Simulation summary

[DFT (r2SCAN)] MgAgF3 (space group R-3): static dielectric constant = 6.6
[DFT (r2SCAN)] magnesium carbodiimide (space group R-3m), +1.5% biaxial strain parallel to (0001): volume = 11.1 Å³/atom
[hybrid DFT (HSE06)] MnFe2Al3 (space group P4/mmm), at 4 GPa (remark: doubtful: the run may have ended in a false, metastable or unconverged electronic or spin state): net magnetic moment = 0.59 μB/atom
[PBEsol+SOC] K2H2S (space group C2/c): lowest optical phonon at the zone centre (negative if imaginary) = -109.3 cm⁻¹
[PET-MAD-S 1.6+D3(BJ) (machine-learned potential)] Li3MoO3F3 (space group R3): volume = 10.0 Å³/atom
[r2SCAN+SOC] CdHg2S3 (space group Cc): calculated smallest direct gap = 0.302 eV
[vdW-DF2] 1T-palladium disulfide: density of states within about 0.2 eV of the Fermi level = 0.253 states/eV per atom, mean Fermi velocity = 2.911 10⁵ m/s
[HISS] Ra4SO3 (space group C2/m): hole mass (harmonic mean over directions) = 1.037 m_e, energy of mixing from RaO and RaS in the P63/mmc structure = 85.63 meV/atom
[DFT (PBEsol)] Y2HfTi3Ir4 (space group C222), uniaxial [100] strain of -1.6%: volume = 19.3 Å³/atom
[BLYP] calcium nitride fluoride (space group R-3m): formation energy = -2.41 eV/atom
[DFT (LDA)] MnPt5 (space group Cmmm) (remark: doubtful: it includes the strain energy of another functional's geometry): formation energy = -0.12 eV/atom
[DFT (PBEsol)] BaBi2O6 (space group P-31m): long-wavelength refractive index (mean over directions) = 2.094